Compound; System; Functional; Remark; Result
amorphous indium gallium zinc oxide with an atomic ratio of In:Ga:Zn = 2:2:1; "O atom (bonded to 2 In and 1 Ga; 2.63 Å from the defect) at interstitial H (charge -1; as H on metal; nearest metals Zn at 1.6 Å, In at 1.9 Å, In at 3.0 Å, Zn at 3.3 Å and Zn at 3.3 Å)"; r2SCAN meta-GGA; "such values missed their lab check; a learned potential made the glass; usually not the lowest form at this charge; includes a lasting rearrangement of the glass"; "nuclear quadrupole coupling constant C_Q of ¹⁷O 4.11 MHz; quadrupolar asymmetry parameter ηQ 0.11"
amorphous In-Ga-O with In:Ga = 3:1; "O atom (bonded to 2 In and 1 Ga; to 3 In and 1 Ga without the defect; 2.63 Å from the defect) at an O vacancy holding one H (charge -1; as H on metal; the missing O was bonded to 2 In and 2 Ga; nearest metals Ga at 2.0 Å, In at 2.2 Å, In at 2.4 Å, Ga at 2.5 Å and Ga at 3.3 Å)"; HSE06 on r2SCAN geometries; "such values missed their lab check; a learned potential made the glass; it may ionize in a larger cell; metals trap two of the electrons, and in HSE06 such forms are almost never as stable as charge +1; includes a lasting rearrangement of the glass"; nuclear quadrupole coupling constant C_Q of ¹⁷O -3.53 MHz
underdense amorphous InGaZnO₄ of density 5.53 g/cm³; O atom (bonded to 2 In and 1 Zn at 1.86 to 2.12 Å), sample 3, generated by quenching, no defect introduced; HSE06 on r2SCAN geometries; "such values missed their lab check; a learned potential made the glass"; nuclear quadrupole coupling constant C_Q of ¹⁷O 4.37 MHz
amorphous indium gallium zinc oxide with an atomic ratio of In:Ga:Zn = 1:3:6; O atom (bonded to 1 Ga and 3 Zn at 1.84 to 2.08 Å), sample 1, generated by quenching, no defect introduced; LAK on r2SCAN geometries; "such values missed their lab check; a learned potential made the glass"; nuclear quadrupole coupling constant C_Q of ¹⁷O -1.32 MHz